Calculated properties

crystal	space group	system	functional	remark	result
ordered In0.75Ga0.25N	P3m1, #156	+0.5% biaxial strain in the (0001) plane	DFT (PBEsol)	-	volume 14.6 Å³ per atom
Ru2Co4NiPt	P2/m, #10	+3% biaxial strain in the (010) plane	DFT (PBE)	-	longest distance from Pt to its first shell of neighbours 2.747 Å; strain normal to the (010) plane -1.825 %
SnOS	P213, #198	-	mBJ	-	calculated smallest direct gap 0.743 eV
PdCuAl2	P-3m1, #164	-	PET-OMAD-S (machine-learned potential)	without LO-TO splitting	top optical phonon 273 cm⁻¹
MoO3	-	2D slab, +0.75% biaxial strain in its plane	HSE06 hybrid DFT	-	electron affinity 6.59 eV
Lu2Ti2O7	Fd-3m	on the lattice of Lu2Hf2O7	HSE06 hybrid DFT	-	calculated smallest direct gap 4.132 eV
FePt3Co2	Pmmm, #47	-	DFT (PBE)	-	energy of formation -0.14 eV per atom
Hf2TiSnS8	-	2D slab, +1% uniaxial strain in its plane, at right angles to a shortest lattice vector	DFT (PBEsol)	-	ionization potential 6.34 eV